Computed values

## Mo(NMe2)4 adsorbed on Ru(0001), with a quarter layer of O in hcp hollows (2×2), non-dissociative adsorption, θ = 0.99 nm⁻²
rev-vdW-DF2 results
remark: not checked against measurements; partly dissociated, with a bond stretched by over 18%
Ead (negative values indicate attraction to the surface): -2.96 eV

## amorphous InGaZnO4 generated with a cooling rate of 3 K/ps, O atom (bonded to 2 In, 1 Ga and 1 Zn; 2.70 Å from the defect) at an O vacancy holding two H (charge 0; as two H on metals; the missing O was bonded to 1 In, 1 Ga and 1 Zn; nearest metals Zn at 2.1 Å, In at 2.1 Å, Zn at 2.7 Å, Ga at 3.0 Å and Ga at 3.1 Å)
LAK on r²SCAN geometries results
remark: such values missed their lab check; a learned potential made the glass
oxygen-17 quadrupolar coupling C_Q: 4.40 MHz